First-principles data

Task: estimate the r²SCAN result for Tl$_{2}$Y$_{6}$N (space group #225).
Answer: total magnetic moment per atom 0.00 μB/atom

Task: estimate the Boltzmann equation in r²SCAN+rVV10 result for SnHgAg$_{2}$Te$_{4}$ (space group #121) (remark: without scattering by electrons).
Answer: κ$_{lat}$ anisotropy (most conductive over least conductive direction) at room temperature in r2SCAN with a dispersion correction 1.03, lattice thermal conductivity along the least conductive direction at room temperature (dispersion-corrected r2SCAN) 0.70 W/(m K) and average lattice thermal conductivity at room temperature from the Boltzmann transport equation with r2SCAN 0.71 W/(m K)